Simulation summary

[DFT (PBEsol)] MgZn (space group Pmmn), (100) surface, 4.7 Å film (remark: doubtful): density of states within about 0.2 eV of the Fermi level = 0.394 states/eV per atom
[DFT (PBE)] NiCuAl2 (space group P4/mmm, #123): density of states within about 0.2 eV of the Fermi level = 0.236 states/eV per atom
[DFT (PBE)] HfMoSi(100) slab (space group Pnma, #62), 3.5 Å film: density of states within about 0.2 eV of the Fermi level = 0.880 states/eV per atom
[DFT (r2SCAN)] FeB-type TiSi(001) slab (space group Pnma, #62), 12.5 Å film: density of states within about 0.2 eV of the Fermi level = 0.731 states/eV per atom
[DFT (PBEsol)] TaMnSi4 (space group C2/m), (100) surface, 7.8 Å film: density of states within about 0.2 eV of the Fermi level = 0.583 states/eV per atom, spin polarisation near the Fermi level = 11.51 %, largest spin moment on one atom = 1.423 μB
[DFT (LDA)] B20 MnSi (space group P213), (001) surface, 4.5 Å film: density of states within about 0.2 eV of the Fermi level = 0.741 states/eV per atom, spin polarisation near the Fermi level = -29.17 %, largest spin moment on one atom = 2.518 μB
[PBE+D3(BJ)] ordered FeS0.5Se0.5 (space group P4mm, #99) (remark: doubtful): density of states within about 0.2 eV of the Fermi level = 0.624 states/eV per atom, mean Fermi velocity = 2.757 10⁵ m/s, shear modulus (Hill average) = 29.92 GPa, Young's modulus (Hill average) = 75.02 GPa, elastic constant C11 = 135.6 GPa, elastic constant C12 = 79.49 GPa
[PBEsol+D3(BJ)] Cu(110) slab, 7.6 Å film: density of states within about 0.2 eV of the Fermi level = 0.343 states/eV per atom
[DFT (PBE)] TaWN2(11-20) slab (space group P-6m2, #187), 4.3 Å film: density of states within about 0.2 eV of the Fermi level = 0.911 states/eV per atom
[optB88-vdW] Sn2WCrS8 (space group Pmm2), sheet, 1 layer: density of states within about 0.2 eV of the Fermi level = 0.416 states/eV per atom
[DFT (r2SCAN)] CsCl-type PdAl: density of states within about 0.2 eV of the Fermi level = 0.299 states/eV per atom, mean Fermi velocity = 11.00 10⁵ m/s
[DFT (PBE)] NbSe2 (space group P63/mmc, #194), nanosheet, 1 layer: density of states within about 0.2 eV of the Fermi level = 0.692 states/eV per atom